First-principles data

(201) Sc2CoRhGe2 surface (space group P2_1/m) / r2SCAN meta-GGA / surface formation energy: 1.7 J/m^2
BiCdO2Cl (space group P4mm), (103) surface / r2SCAN+rVV10 / surface formation energy: 0.6 J/m^2
(10-14) RbInO2 surface (space group R-3m) / r2SCAN meta-GGA / surface formation energy: 0.5 J/m^2
AgZnAl (space group P-3m1), (10-11) surface / r2SCAN meta-GGA / surface formation energy: 0.8 J/m^2
kukharenkoite-(La) (Ba2La(CO3)3F), (100) slab / r2SCAN meta-GGA / surface formation energy: 0.4 J/m^2
(010) HfTaSnB3 surface (space group Cmcm) / r2SCAN meta-GGA / surface formation energy: 0.3 J/m^2
(100) Zn3BeTe4 surface (space group Pmn2_1) / r2SCAN+rVV10 / surface formation energy: 0.4 J/m^2
(001) Th3Ni8Ge8 surface (space group I4/mmm), no spin / r2SCAN meta-GGA / surface formation energy: 0.9 J/m^2
(210) zinc blende GeC surface (space group F-43m) / r2SCAN meta-GGA / surface formation energy: 2.5 J/m^2
(10-11) Al2Hf5N3 surface (space group R-3m) / r2SCAN meta-GGA / surface formation energy: 2.0 J/m^2
(100) Ba2Ni2SnP surface (space group Cmc2_1) / r2SCAN meta-GGA / surface formation energy: 0.5 J/m^2
Mg3Ni2Ge (space group Fd-3m), (111) surface, no spin / r2SCAN meta-GGA / surface formation energy: 1.2 J/m^2
(102) SnGe2Si surface (space group I-42d) / r2SCAN meta-GGA / surface formation energy: 1.1 J/m^2
(116) TiNi2Si2 surface (space group I4/mmm) / r2SCAN meta-GGA / surface formation energy: 1.9 J/m^2
(10-10) ZrPb2 surface (space group P6_222) / r2SCAN meta-GGA / surface formation energy: 0.8 J/m^2
(001) MgZnHfS4 surface (space group P4_122) / r2SCAN+rVV10 / surface formation energy: 0.7 J/m^2
(20-21) AuHg2 surface (space group P6_3/mmc) / r2SCAN+rVV10 (remark: perhaps lowered by a distortion) / surface formation energy: 0.5 J/m^2
MgAlBO4 (space group Pnma), (011) surface / r2SCAN+rVV10 / surface formation energy: 1.8 J/m^2
(132) LiCa6Mg4ScS12 surface (space group C2) / r2SCAN+rVV10 / surface formation energy: 0.6 J/m^2
ZrTiN2 (space group R-3m), (10-17) surface / r2SCAN meta-GGA / surface formation energy: 1.7 J/m^2
(001) Tl5Te3 surface (space group I4/mcm) / r2SCAN+rVV10 / surface formation energy: 0.3 J/m^2
(2-1-11) Ni2Pt7 surface (space group P-31m) / RPBE / surface formation energy: 1.3 J/m^2
(001) Sn7Nb4O24 surface (space group P2/m) / r2SCAN meta-GGA / surface formation energy: 1.4 J/m^2
(11-1) NaLi6Pb8Cl24 surface (space group P-1) / r2SCAN meta-GGA (remark: perhaps lowered by a distortion) / surface formation energy: 0.2 J/m^2